Computed values

When an N atom (in a molecule with no bond to the surface; bonded to 2 C and Si; one of 2 alike) of intact adsorbed SiH2(NEt2)2 on a-SiO₂ (4.1 Si-CH₃/nm²) (coverage 0.69 × 10¹⁴ cm⁻²) is calculated with HSE06 ΔSCF on r²SCAN+rVV10 geometries (remark: not checked against measurements; one small patch, and a learned potential made the glass), the core-level N 1s binding-energy shift (relative to N bonded to 2 C and Si in gaseous SiH2(NEt2)2) is -0.95 eV.
We ran HSE06 ΔSCF on r²SCAN+rVV10 geometries on an N atom (in AlCl2H5HfN3; bonded to H, Al and Hf; donating an H bond to N) of the adsorbed product of the step Hf-N-H* + AlCl3 → Hf-N-AlCl2* + HCl (earlier: HfCl4 binds at N-H and loses Cl as HCl, then NH3 replaces the grafted group's Cl with NH2, releasing HCl (three times)) on (0001) surface of β-Si₃N₄ with NH₂ and NH coverages of 6.0 and 6.0 nm⁻² (coverage 0.67 × 10¹⁴ cm⁻²) (remark: not checked against measurements; the product may have lower forms) and found that its N 1s chemical shift referenced to the nitrogen atom bonded to 3 H in the free NH₃ molecule is -5.87 eV.